* amorphous InGaZnO_x (In/Ga/Zn molar ratio 1/1/2), O atom (bonded to 2 In and 1 Zn; 2.55 Å from the defect) at an O vacancy holding two H (charge 0; as two H on metals; the missing O was bonded to 2 In and 2 Zn; nearest metals Zn at 1.8 Å, In at 2.2 Å, In at 2.4 Å, Zn at 2.6 Å and Ga at 3.3 Å): LAK on r2SCAN geometries (remark: such values missed their lab check; a learned potential made the glass) ¹⁷O quadrupolar coupling constant C_Q 3.63 MHz
* gas-phase ion-pair formation e⁻ + SbCl2(OtBu) → SbCl2⁻ + OtBu⁺ (rearranged) + e⁻: CCSD(T)//ωB97X-D3(BJ) (remark: not checked against measurements; a ground state's spin is unsure) reaction threshold energy from thermochemistry at 0 K 7.29 eV
* conversion of adsorbed (CH3)3CNH2 to adsorbed CH3C(CH2)(CH3)NH2 plus adsorbed hydrogen on Rh(111) covered beforehand by 1.3 hfac per nm², 1.57 nm² cell, hfac: hexafluoroacetylacetonate: RPBE//rev-vdW-DF2 (remark: any barrier to entering the layer is left out) transition-state energy relative to the gas-phase reactant 0.42 eV
* gas-phase protonolysis TS for SiH2Cl2 + CH3CH2OH → SiHCl2OCH2CH3 + H2, singlet pathway: ωB97X-D3(BJ) interatomic distance R(Si-H) of the cleaving bond 1.72 Å, order of the breaking silicon-hydrogen bond from Mayer analysis 0.57, interatomic distance R(H-O) of the cleaving bond 1.13 Å, order of the breaking hydrogen-oxygen bond from Mayer analysis 0.50, d(Si–O) of the forming bond 1.78 Å, Mayer bond order of the forming Si-O bond 0.78
* hexagonal GaN, interstitial Rh atom, charge +1, spin 1, about C3v symmetry, nucleus: N with 4 Ga at 1.94 to 1.95 Å, 5.52 Å from the atom with the most spin, mean of 3 alike: DD-PBE0 on HSE06 geometries a_iso(¹⁴N) 1.27 MHz, ¹⁴N anisotropic hyperfine constant b (A∥ = a + 2b) 0.20 MHz, CQ(¹⁴N) 0.05 MHz, local spin population from Voronoi analysis 0.007 electrons
* bare NiSi(010), in the setting Pnma, whose b is the shortest axis, C atom (bonded to H and 2 C, and to Ni of the surface) of intact adsorbed CpH, coverage 0.89 per nm²: r2SCAN+rVV10 (remark: the thin slab distorts; the surface is metastable, as it has a lower form) d(C–H) 1.08 Å, shortest C–C bond length 1.36 Å, length of the longest carbon–carbon bond 1.52 Å, carbon–nickel bond distance to the surface 2.31 Å, z coordinate relative to the highest non-hydrogen atom of the slab without adsorbate 2.2 Å
* zinc-blende InAs (#216), vanadium-for-In substitution, charge state 0, 2 unpaired spins, defect concentration 1e20 cm⁻³: r2SCAN + T-matrix and Boltzmann transport (remark: this method missed its lab check; leaves out scattering by the defect's spin or reorientation; the host's gap nearly or wholly closes in this functional) ⟨τph-def⁻¹⟩ at 0.5 THz (IFC perturbation only) 0.036 ns⁻¹, ⟨τph-def⁻¹⟩ at 1 THz (IFC perturbation only) 1.1 ns⁻¹, ⟨τph-def⁻¹⟩ at 1.5 THz (IFC perturbation only) 14 ns⁻¹, ⟨τph-def⁻¹⟩ at 2 THz (IFC perturbation only) 36 ns⁻¹
* gas-phase reaction NiCl2(NMe3) → NiCl2 + NMe3: a collision-limit estimate on CCSD(T)//PBE0-D3(BJ) (remark: not checked against measurements; the program warned about an electronic state) upper-bound log10 k(p→∞) at 200 °C, with k in s⁻¹ 0.7, upper-bound log10 k(p→∞) at 300 °C, with k in s⁻¹ 3.5, upper-bound log10 k(p→∞) at 400 °C, with k in s⁻¹ 5.5
* amorphous InGaZnO_x (In/Ga/Zn molar ratio 1/3/2), Zn atom (bonded to 4 O; 2.96 Å from the defect) at an O vacancy (charge 0; the missing O was bonded to 1 Ga and 3 Zn; nearest metals Zn at 1.2 Å, Ga at 1.4 Å, Zn at 3.0 Å, Zn at 3.2 Å and Ga at 3.2 Å): DFT-r2SCAN (remark: not checked against measurements; a learned potential made the glass; includes a lasting rearrangement of the glass; with the core hole its sign may differ) Zn 1s XPS binding energy shift (initial-state approximation) referenced to the mean of all Zn sites in the defect-free film 0.60 eV, initial-state chemical shift of the Zn 1s XPS binding energy from the same atom's defect-free value 0.57 eV
* Ru (#194), Br adatom on the (0001) surface, unreconstructed vicinal (01-19) surface, close-packed B steps (triangular microfacet) alternating with A steps, mean terrace width 10.5 Å, Br adsorbed in an hcp hollow site at the terrace center, bound to 3 terrace Ru atoms, one Br per 8.1 Å of step length: DFT-PBEsol (remark: not checked against measurements) energy relative to the most stable terrace site 0.08 eV
* Al(N(CH3)2)Cl2 adsorbed on Al/Cu-terminated θ-CuAl2(101): detailed balance with unit sticking on RPBE//rev-vdW-DF2 (remark: the same calculation in rev-vdW-DF2 missed its lab check on binding energies) lg(k_des/s⁻¹) at T = 200 °C 8.4, lg(k_des/s⁻¹) at T = 300 °C 10.0, lg(k_des/s⁻¹) at T = 400 °C 11.1
* monoclinic HfO2 (#14), La-for-Hf substitution next to an interstitial Cu atom, net spin moment: 1 μB for charge -1, 0 μB for charge -2: DD-r2SCAN (remark: one charge is never the lowest (negative U); the host also self-traps holes; such values missed their lab check) Eem for hole capture at q = -2 (vertical, if radiative) 4.31 eV, optical ionization energy (vertical) for hole detrapping from charge -1 6.35 eV
* Ta(CH3)2(NH)* → Ta(CH3)2* + NH* on the N-terminated ε-TaN(10-11) surface: harmonic transition-state theory on optB88-vdW//rev-vdW-DF2 (remark: the same calculation in rev-vdW-DF2 missed its lab check on barriers; the saddle has no imaginary mode on a rigid slab) log₁₀ of the forward rate constant kf (s⁻¹) at 200 °C 1.6, log₁₀ of the forward rate constant kf (s⁻¹) at 300 °C 3.5, log₁₀ of the forward rate constant kf (s⁻¹) at 400 °C 4.9, log10 of the reverse rate constant in s⁻¹ at 300 °C, per site at unit coverages 8.1
* •N≡Ga3 dangling bond with an added F, near the interface of Si3N4 on polar-face GaN, 1.0 Å inside GaN from interface 2, Si3N4/GaN on the (000-1) N face: DFT-r2SCAN (remark: one site in one model; the site was built around H, so may be tight; a lower structure may be missing; the passivant doesn't stay bonded at the defect; the defect moves or rebonds away from this site; its depth differs with its charge; not checked against measurements) binding energy (positive if bound) relative to interstitial F 4.9 Å into the GaN, Fermi level at mid-gap of GaN 2.00 eV, E_bind(F) w.r.t. F_i 4.9 Å into GaN, positive if bound, EF at CBM(GaN) 1.77 eV
* otherwise H-covered AlN(0001), reaction AlCH3(g) + NH2* → NH(AlH(CH3))* (insertion in a surface bond) at a surface Al atom, H on three top atoms in four, a neighbouring Al bears H, 1.00 nm² cell: transition-state theory on RPBE//r2SCAN+rVV10 (remark: not checked against measurements; a lower path may exist; the path was followed in a higher electronic state; the surface has already gained unpaired spins; the surface rearranged as it relaxed) log10 of the rate constant in s⁻¹ from the adsorbed state at 1100 °C 11.1, log10 of the rate constant in s⁻¹ from the adsorbed state at 1350 °C 11.4, log10 of the rate constant in s⁻¹ from the adsorbed state at 1600 °C 11.7
* aqueous Ge–N bond scission via acid hydrolysis with H3O⁺ in a GeF3-NH2 cluster representing the oxidized surface of germanium nitride, with 3 extra explicit water molecules and 1 M etchant, via an associative route: ωB97M-V/SMD//B3LYP-D4 (remark: this method missed its lab check) electronic energy ΔE of the third reaction intermediate (adduct) measured from the separated reactants -149.7 kJ mol⁻¹, electronic energy of the fourth transition state relative to the separated reactants (Ge-N breaks and 2 H transfers) -41.3 kJ/mol, electronic energy of the post-reactive complex measured from the reactants at infinite separation -149.0 kJ mol⁻¹
* Ta(110) with 7.3 F/nm² on the terrace, etch step *TaO + *F → TaOF(g) (the Ta is an adatom, and takes F from the terrace), 1.23 nm² supercell: r2SCAN+rVV10 ZPE correction to the activation energy -0.03 eV, ZPE correction to the reaction energy with products fully separated -0.04 eV
* the gas-phase protolysis MoHCp(CO)3 + HCl → MoHCl(CO)3 + CpH: PBE0-D3(BJ)//ωB97X-D3(BJ) (remark: the same calculation in ωB97M-V missed its lab check on activation energies) Δ‡H at 298 K (singlet PES, referenced to separated reactants) 133.1 kJ mol⁻¹
* baddeleyite (ZrO2), Sr-for-Zr substitution, charge -1, spin 1/2, about C1 symmetry, nucleus: Zr with 7 O at 2.03 to 2.32 Å, 3.92 Å from the atom with the most spin: DFT-HSE06 (remark: this charge is never the stable one; the isotropic part is numerically unsure by about 3 MHz; the isotropic part lacks core polarization) smallest-magnitude principal value of the ⁹¹Zr hyperfine tensor -4.13 MHz, zirconium-91 principal hyperfine coupling (intermediate in magnitude) -4.25 MHz, ⁹¹Zr hyperfine interaction tensor eigenvalue of greatest magnitude -15.5 MHz
* bare (110)-oriented surface of rutile-structured TiO2, surface Ti atom (bonded to 5 O, and to N of the adsorbate; 1.2 Å below the adsorbate-free surface's top heavy atom; one of 2 alike) beside the adsorbed product of the step N2H4 → NHNH2* + H* (N2H4 dissociates at a bond to H), surface coverage 0.87 nm⁻²: PBEsol ΔSCF on r2SCAN+rVV10 geometries (remark: its calibration, in a metal, may not carry over; the product may have lower forms; less sure for a transition metal in a compound) Ti 2p3/2 binding energy (referenced to the vacuum level of the adsorbate-free surface, calibrated to one measured line) 463.20 eV
* Ir(C2H4)2(acac) adsorbed on Ir(111) precovered with 2.5 acac per nm², 1.61 nm² cell, acac: acetylacetonate: rev-vdW-DF2 (remark: this method missed its lab check on clean surfaces; it may split as it lands; it binds differently on the clean surface) adsorption energy relative to that on the clean surface (positive = destabilized) 1.58 eV
* MgZnO2 (#26), Na-for-Mg substitution, chemically ordered alloy: DFT-HSE06 (remark: not checked against measurements) no-phonon line energy for electron trapping by the defect in charge state 0 3.17 eV, relaxation energy for electron capture in charge state 0 0.80 eV, mean phonon energy ħω for electron capture at q = 0 54 meV, Huang–Rhys factor S (lower bound, electron capture, q = 0) 14.9, classical electron capture barrier for charge state 0 1.74 eV, PL peak position for radiative electron capture by the 0 charge state 2.37 eV
* (010) β-Ga2O3 hydroxylated to 5.8 bridging and 5.8 terminal OH/nm², surface O atom (bonded to H and Ga, and to Al of the adsorbate; 0.2 Å below the adsorbate-free surface's top heavy atom; one of 2 alike) beside the adsorbed product of the step O-H* + AlMe2(OiPr) → O-AlMe(OiPr)* + CH4, surface coverage 0.73 nm⁻²: r2SCAN ΔSCF on r2SCAN+rVV10 geometries (remark: its lab check passed, but had no case like this; the product may have lower forms) O 1s binding energy (referenced to the vacuum level of the adsorbate-free surface, calibrated to one measured line) 537.14 eV, XPS chemical shift of O 1s from the substrate component 1.41 eV, initial-state contribution to the O 1s core-level shift relative to the substrate peak 0.34 eV, core-hole screening contribution to the O 1s BE shift relative to the substrate signal 1.07 eV
* cubic diamond (C), substitutional Al dopant next to a substitutional Al dopant, charge +1, spin 1/2, about Cs symmetry, nucleus: Al with 9 C at 1.78 to 2.13 Å and 1 Al at 2.19 Å, part of the defect, 3.56 Å from the atom with the most spin: DFT-HSE06 (remark: the isotropic part lacks core polarization) smallest-magnitude principal value of the ²⁷Al hyperfine tensor -3.57 MHz, intermediate-magnitude principal value of the ²⁷Al hyperfine tensor -7.85 MHz, largest-magnitude principal value of the ²⁷Al hyperfine tensor -8.57 MHz
* zinc-blende SiGe (#216), Ag-for-Si substitution, an ordered alloy, charge -1, spin 1, about C3v symmetry, nucleus: Ge with 4 Si at 2.39 to 2.40 Å, 6.12 Å from the atom with the most spin, mean of 3 alike: r2SCAN on HSE06 geometries (remark: the ground state is unsure; the isotropic part lacks core polarization) isotropic ⁷³Ge hyperfine constant -3.62 MHz, b(⁷³Ge) (hyperfine tensor with A∥ = a + 2b) -0.68 MHz
* amorphous InGaZnO_x (In/Ga/Zn molar ratio 4/1/1), O atom (bonded to 2 In and 1 Ga at 1.84 to 2.14 Å), quenched structure 7, no defects: LAK on r2SCAN geometries (remark: such values missed their lab check; a learned potential made the glass) ¹⁷O quadrupolar coupling constant C_Q 4.92 MHz
* interstitial O in non-crystalline In-Zn oxide of metal ratio In:Zn = 1:3, at a site where it sits at charge 0 as a peroxide ion, one O bonded to Zn at 1.98, 2.04 and 2.42 Å, the other O to Zn at 1.98 and 2.04 Å, EF at the CBM, referenced to ½O2: HSE06 (relaxed in HSE06) (remark: a learned potential made the glass; not checked against measurements, and a related check on crystals missed; one site in one model; includes a lasting rearrangement of the glass) E_f (q = -1) 0.59 eV, E_f (q = -2) -0.46 eV
* adsorbed CH3NH2 on Pt(111): detailed balance with unit sticking on r2SCAN+rVV10//rev-vdW-DF2 (remark: the same calculation in rev-vdW-DF2 missed its lab check on binding energies) lg(k_des/s⁻¹) at T = 200 °C 0.3, lg(k_des/s⁻¹) at T = 300 °C 3.1, lg(k_des/s⁻¹) at T = 400 °C 5.0
* β-Si3N4, C-for-Si substitution next to a Hf-for-Si substitution, net spin moment: 0 μB for charge 0, 1 μB for charge -1: DFT-HSE06 (remark: such values missed their lab check) emission FWHM at 0 K for electron capture in charge state 0 0.50 eV, emission FWHM at 0 K for hole capture in charge state -1 0.64 eV
* CoSi2 (#225), chemical (antisite) disorder, long-range order parameter S = 0.89 (S = 1 fully ordered, S = 0 fully random), ferromagnetic starting moments: DFT-PBEsol N(EF) 0.34 states/(eV atom), energy per atom relative to the perfect crystal 0.077 eV/atom
* c-Si, substitutional Au dopant next to a substitutional In dopant, charge 0, spin 1, about C3v symmetry, nucleus: Si with 4 Si at 2.34 to 2.36 Å, 3.93 Å from the atom with the most spin, mean of 6 alike: r2SCAN on HSE06 geometries (remark: the ground state is unsure; the isotropic part lacks core polarization) isotropic ²⁹Si hyperfine parameter A_iso -5.18 MHz, ²⁹Si dipolar hyperfine coupling T (A∥ = a_iso + 2T) -1.81 MHz
* a-SiC:H with 42 at.% H (modeled as Si40C44H60), reaction Si-H + CH3OH → Si-OCH3 + H2 of one molecule with one Si-H bond, for one typical Si–H bond of length 1.49 Å, with Si bound to 1 H and 3 C and the departing H bound to 1 Si: PBE0-D3(BJ) on r2SCAN+rVV10 geometries (remark: the glass is a bond-switching model) calculated electronic gap of the cell at k = 0 before the gas molecule enters 4.47 eV, calculated Γ-point band gap of the supercell in the pre-reaction complex 4.45 eV, calculated gamma-point energy gap of the simulation cell at the TS geometry 4.44 eV, calculated supercell band gap at Γ in the product state 4.45 eV